Simulation summary

Formula & Case & Functional & Remark & Restoring force on the departing fragment at 131.86 fs [eV/Å] & Restoring force on the departing fragment at 165.13 fs [eV/Å] & Restoring force on the departing fragment at 204.48 fs [eV/Å] & Restoring force on the departing fragment at 243.48 fs [eV/Å] & Restoring force on the departing fragment at 282.48 fs [eV/Å] & Restoring force on the departing fragment at 321.48 fs [eV/Å] \\
\hline
($\bar{1}$11) facet of monoclinic HfO$_2$, bare before replacement of O by 2 Cl at 5.3 nm⁻² & recoil ejection of HfCl2 from the surface, kick along the outward normal to the group HfCl2 as a whole with ligands that it shared with its neighbours, which has 4 Hf-O and 2 Cl-Hf bonds to the surface and whose Hf lies 5.73 Å below the highest atom, 1.31 nm² cell at 0 K, one trajectory after a recoil of 19.99 eV, the departing fragment being the kicked atoms with any ligands that hung on them, less any that have broken away & r2SCAN molecular dynamics & may be off, as the trajectory didn't conserve energy well & 3.15 & -1.41 & -2.07 & -0.99 & 1.72 & 3.49 \\